{"formula": "AlBNAs", "sg": "Pmm2", "case": "at 8 GPa", "xc": "TPSS", "calculated band gap Eg [eV]": 0.00}
{"formula": "Ba₃ZrTi₂O₉ (barium zirconium titanium oxide)", "sg": "No. 25", "xc": "DFT (PBEsol)", "electron effective mass [m0]": 0.71}